We ran r²SCAN on a Zn atom (bonded to 4 O; 1.99 Å from the defect) at an O vacancy (charge +2; the missing O was bonded to 1 In and 2 Zn; nearest metals Zn at 2.0 Å, Zn at 2.1 Å, In at 2.2 Å, Zn at 3.4 Å and Zn at 3.6 Å) in amorphous oxide of In and Zn in the atomic ratio 1:1 (remark: such values missed their lab check; a learned potential made the glass) and found that its C_Q(⁶⁷Zn) is 13.3 MHz and its asymmetry parameter η of the electric field gradient tensor is 0.51.

When a Zn atom (bonded to 3 O; to 4 O without the defect; 2.80 Å from the defect) at an O vacancy holding two H (charge +2; as one H on metal and a hydroxyl; the missing O was bonded to 1 Ga and 3 Zn; nearest metals Ga at 1.7 Å, Zn at 2.3 Å, Zn at 2.8 Å, Zn at 3.0 Å and Zn at 3.4 Å) in amorphous oxide of Ga and Zn in the atomic ratio 1:2 is calculated with r²SCAN (remark: such values missed their lab check; a learned potential made the glass), the C_Q(⁶⁷Zn) is 49.0 MHz and the asymmetry parameter η of the electric field gradient tensor is 0.69.

We ran LAK on r2SCAN geometries on a Zn atom (bonded to 4 O at 1.92 to 2.03 Å) in amorphous oxide of In and Zn in the atomic ratio 1:5 (defect-free, quenched sample 4) (remark: such values missed their lab check; a learned potential made the glass) and found that its C_Q(⁶⁷Zn) is 13.6 MHz.

We ran r²SCAN on a Zn atom (bonded to 4 O; 3.82 Å from the defect) at an O vacancy holding two H (charge 0; as two H on metals; the missing O was bonded to 1 Ga and 3 Zn; nearest metals Ga at 1.8 Å, Zn at 2.0 Å, Zn at 2.7 Å, Zn at 2.8 Å and Zn at 3.1 Å) in amorphous Ga-Zn oxide (Ga:Zn = 1:5) (remark: such values missed their lab check; a learned potential made the glass) and found that its C_Q(⁶⁷Zn) is 24.8 MHz and its asymmetry parameter η of the electric field gradient tensor is 0.27.

When a Zn atom (bonded to 5 O; 3.50 Å from the defect) at an O vacancy (charge +2; the missing O was bonded to 1 Ga and 3 Zn; nearest metals Ga at 2.1 Å, Zn at 2.7 Å, Zn at 2.8 Å, Zn at 2.9 Å and Ga at 3.2 Å) in amorphous Ga-Zn oxide (Ga:Zn = 1:1) is calculated with HSE06 on r2SCAN geometries (remark: such values missed their lab check; a learned potential made the glass; includes a lasting rearrangement of the glass), the C_Q(⁶⁷Zn) is 34.8 MHz.

When a Zn atom (bonded to 4 O at 1.91 to 2.04 Å) in amorphous oxide of In and Zn in the atomic ratio 1:2 (defect-free, quenched sample 6) is calculated with LAK on r2SCAN geometries (remark: such values missed their lab check; a learned potential made the glass), the C_Q(⁶⁷Zn) is 30.3 MHz.

When a Zn atom (bonded to 4 O; 3.55 Å from the defect) at an O vacancy (charge 0; the missing O was bonded to 4 Zn; nearest metals Zn at 1.6 Å, Zn at 1.8 Å, Zn at 1.9 Å, Zn at 2.1 Å and Zn at 3.5 Å) in amorphous oxide of In and Zn in the atomic ratio 1:3 is calculated with LAK on r2SCAN geometries (remark: such values missed their lab check; a learned potential made the glass), the C_Q(⁶⁷Zn) is -16.2 MHz.

When a Zn atom (bonded to 4 O; 2.72 Å from the defect) at interstitial H (charge -1; as H on metal; nearest metals Zn at 1.6 Å, In at 2.6 Å, Zn at 2.7 Å, Ga at 3.1 Å and Zn at 3.1 Å) in amorphous In-Ga-Zn oxide (In:Ga:Zn = 5:1:6) is calculated with HSE06 on r2SCAN geometries (remark: such values missed their lab check; a learned potential made the glass; usually not the lowest form at this charge; includes a lasting rearrangement of the glass), the C_Q(⁶⁷Zn) is 23.2 MHz.

We ran HSE06 on r2SCAN geometries on a Zn atom (bonded to 4 O; 3.41 Å from the defect) at an O vacancy (charge +2; the missing O was bonded to 2 Ga and 1 Zn; nearest metals Ga at 2.3 Å, Ga at 2.5 Å, Ga at 2.6 Å, Zn at 3.1 Å and Ga at 3.4 Å) in amorphous oxide of Ga and Zn in the atomic ratio 2:1 (remark: such values missed their lab check; a learned potential made the glass) and found that its C_Q(⁶⁷Zn) is 10.5 MHz.

We ran r²SCAN on a Zn atom (bonded to 4 O; 3.69 Å from the defect) at an O vacancy holding one H (charge +1; as H on metal; the missing O was bonded to 1 In, 1 Ga and 2 Zn; nearest metals Zn at 1.9 Å, Zn at 2.0 Å, Ga at 2.4 Å, In at 2.4 Å and Zn at 2.9 Å) in amorphous In-Ga-Zn-O (In:Ga:Zn = 1:3:6) (remark: such values missed their lab check; a learned potential made the glass) and found that its C_Q(⁶⁷Zn) is 19.8 MHz and its asymmetry parameter η of the electric field gradient tensor is 0.41.

We ran r²SCAN on a Zn atom (bonded to 5 O; 3.90 Å from the defect) at an O vacancy with one H 3.6 Å away (charge -1; as H on metal; the missing O was bonded to 2 In and 1 Zn; the metals nearest to the vacant site are In at 1.6 Å, In at 2.1 Å, In at 2.2 Å, Zn at 2.6 Å and Zn at 3.1 Å) in amorphous In-Ga-Zn-O (In:Ga:Zn = 3:1:1) (remark: such values missed their lab check; a learned potential made the glass; it may ionize in a larger cell; metals trap two of the electrons, and in HSE06 such forms are almost never as stable as charge +1) and found that its C_Q(⁶⁷Zn) is 24.3 MHz and its asymmetry parameter η of the electric field gradient tensor is 0.08.

When a Zn atom (bonded to 5 O; to 4 O without the defect; 2.41 Å from the defect) at interstitial H (charge +1; as a hydroxyl; nearest metals Ga at 2.2 Å, Zn at 2.4 Å, Zn at 2.6 Å, Ga at 2.9 Å and In at 2.9 Å) in amorphous In-Ga-Zn oxide (In:Ga:Zn = 2:1:3) is calculated with LAK on r2SCAN geometries (remark: such values missed their lab check; a learned potential made the glass), the C_Q(⁶⁷Zn) is -28.7 MHz.

When a Zn atom (bonded to 5 O at 1.94 to 2.16 Å) in amorphous oxide of In and Zn in the atomic ratio 2:1 (defect-free, quenched sample 3) is calculated with LAK on r2SCAN geometries (remark: such values missed their lab check; a learned potential made the glass), the C_Q(⁶⁷Zn) is -18.1 MHz.

When a Zn atom (bonded to 5 O; 3.29 Å from the defect) at an O vacancy holding one H (charge +1; as H on metal; the missing O was bonded to 2 In and 2 Zn; nearest metals Zn at 1.9 Å, Zn at 2.0 Å, In at 2.2 Å, In at 2.4 Å and Ga at 3.3 Å) in amorphous In-Ga-Zn-O (In:Ga:Zn = 5:1:3) is calculated with LAK on r2SCAN geometries (remark: such values missed their lab check; a learned potential made the glass), the C_Q(⁶⁷Zn) is -17.6 MHz.

When a Zn atom (neighbours O at 1.99, 2.00 and 2.06 Å; H at 1.62 Å; nearest metal In at 3.13 Å; 1.62 Å from the defect) at an O vacancy holding one H (charge +1; as H on metal; the missing O was bonded to 2 In and 1 Zn; nearest metals Zn at 1.9 Å, In at 2.2 Å, In at 2.6 Å, Zn at 2.7 Å and In at 3.3 Å) in amorphous oxide of In and Zn in the atomic ratio 5:1 is calculated with LAK on r2SCAN geometries (remark: such values missed their lab check; a learned potential made the glass; includes a lasting rearrangement of the glass), the C_Q(⁶⁷Zn) is -13.2 MHz and the asymmetry parameter η of the electric field gradient tensor is 0.72.

When a Zn atom (bonded to 4 O; 3.02 Å from the defect) at interstitial H (charge -1; as a hydroxyl; nearest metals In at 2.5 Å, Zn at 2.6 Å, In at 2.7 Å, In at 2.7 Å and Zn at 2.8 Å) in amorphous In-Ga-Zn-O (In:Ga:Zn = 1:2:1) is calculated with r²SCAN (remark: such values missed their lab check; a learned potential made the glass; it may ionize in a larger cell; metals trap two of the electrons, and in HSE06 such forms are almost never as stable as charge +1; includes a lasting rearrangement of the glass), the C_Q(⁶⁷Zn) is -22.2 MHz and the asymmetry parameter η of the electric field gradient tensor is 0.49.

We ran LAK on r2SCAN geometries on a Zn atom (with a share of the trapped electrons; neighbours O at 2.01, 2.09 and 2.11 Å; nearest metal Ga at 2.65 Å; 1.59 Å from the defect) at an O vacancy (charge 0; the missing O was bonded to 1 In, 1 Ga and 1 Zn; nearest metals Zn at 1.6 Å, Ga at 1.6 Å, In at 2.2 Å, Ga at 3.2 Å and Ga at 3.7 Å) in amorphous In-Ga-Zn-O (In:Ga:Zn = 3:2:1) (remark: such values missed their lab check; a learned potential made the glass) and found that its C_Q(⁶⁷Zn) is -20.3 MHz and its asymmetry parameter η of the electric field gradient tensor is 0.77.

When a Zn atom (bonded to 4 O; 3.59 Å from the defect) at an O vacancy (charge +2; the missing O was bonded to 1 In and 3 Ga; nearest metals Ga at 2.1 Å, Ga at 2.2 Å, Ga at 2.3 Å, In at 2.5 Å and Ga at 3.1 Å) in amorphous In-Ga-Zn-O (In:Ga:Zn = 1:4:1) is calculated with LAK on r2SCAN geometries (remark: such values missed their lab check; a learned potential made the glass; includes a lasting rearrangement of the glass; the sign means little, as η is near 1), the C_Q(⁶⁷Zn) is 14.8 MHz.

When a Zn atom (bonded to 5 O; 3.53 Å from the defect) at an O vacancy holding one H (charge +1; as H on metal; the missing O was bonded to 2 In and 2 Zn; nearest metals Zn at 1.9 Å, In at 2.0 Å, Zn at 2.3 Å, In at 2.4 Å and Ga at 3.4 Å) in amorphous InGaZnO4 (cooled at 3 K/ps) is calculated with HSE06 on r2SCAN geometries (remark: such values missed their lab check; a learned potential made the glass), the C_Q(⁶⁷Zn) is 17.9 MHz.

We ran r²SCAN on a Zn atom (neighbours O at 1.91, 1.93 and 2.00 Å; H at 1.75 Å; nearest metal Zn at 2.82 Å; 1.75 Å from the defect) at an O vacancy holding one H (charge -1; as H on metal; the missing O was bonded to 1 In and 3 Zn; nearest metals Zn at 1.7 Å, Zn at 1.9 Å, Zn at 2.0 Å, In at 2.4 Å and Zn at 3.6 Å) in amorphous In-Ga-Zn-O (In:Ga:Zn = 1:1:4) (remark: such values missed their lab check; a learned potential made the glass; it may ionize in a larger cell; metals trap two of the electrons, and in HSE06 such forms are almost never as stable as charge +1; includes a lasting rearrangement of the glass) and found that its C_Q(⁶⁷Zn) is -25.8 MHz and its asymmetry parameter η of the electric field gradient tensor is 0.65.

When a Zn atom (bonded to 4 O; 3.41 Å from the defect) at an O vacancy (charge +2; the missing O was bonded to 2 In, 1 Ga and 1 Zn; nearest metals In at 1.9 Å, Ga at 2.0 Å, In at 2.6 Å, In at 2.9 Å and Zn at 3.2 Å) in amorphous In-Ga-Zn-O (In:Ga:Zn = 3:1:2) is calculated with HSE06 on r2SCAN geometries (remark: such values missed their lab check; a learned potential made the glass; includes a lasting rearrangement of the glass), the C_Q(⁶⁷Zn) is -25.1 MHz.

When a Zn atom (bonded to 4 O; 3.85 Å from the defect) at an O vacancy (charge 0; the missing O was bonded to 2 In and 1 Ga; nearest metals In at 1.5 Å, In at 2.0 Å, Ga at 2.1 Å, Ga at 3.2 Å and Zn at 3.4 Å) in amorphous In-Ga-Zn-O (In:Ga:Zn = 2:1:2) is calculated with LAK on r2SCAN geometries (remark: such values missed their lab check; a learned potential made the glass), the C_Q(⁶⁷Zn) is 28.0 MHz.

We ran LAK on r2SCAN geometries on a Zn atom (bonded to 2 O and 1 H; to 3 O without the defect; 1.51 Å from the defect) at an O vacancy with one H 2.1 Å away (charge -1; as H on metal; the missing O was bonded to 1 In, 1 Ga and 1 Zn; the metals nearest to the vacant site are Zn at 1.5 Å, Ga at 1.6 Å, In at 2.4 Å, Ga at 3.1 Å and Zn at 3.3 Å) in amorphous In-Ga-Zn oxide (In:Ga:Zn = 1:3:2) (remark: such values missed their lab check; a learned potential made the glass; the structure isn't a minimum in HSE06; metals trap two of the electrons, and in HSE06 such forms are almost never as stable as charge +1; the sign means little, as η is near 1) and found that its C_Q(⁶⁷Zn) is -17.6 MHz.

We ran HSE06 on r2SCAN geometries on a Zn atom (bonded to 4 O; 3.90 Å from the defect) at an O vacancy with one H 3.1 Å away (charge -1; as H on metal; the missing O was bonded to 1 In, 1 Ga and 2 Zn; the metals nearest to the vacant site are In at 1.7 Å, In at 2.1 Å, Zn at 2.2 Å, Ga at 2.7 Å and Zn at 3.2 Å) in amorphous In-Ga-Zn oxide (In:Ga:Zn = 1:1:2) (remark: such values missed their lab check; a learned potential made the glass; metals trap two of the electrons, and in HSE06 such forms are almost never as stable as charge +1; includes a lasting rearrangement of the glass) and found that its C_Q(⁶⁷Zn) is 15.1 MHz.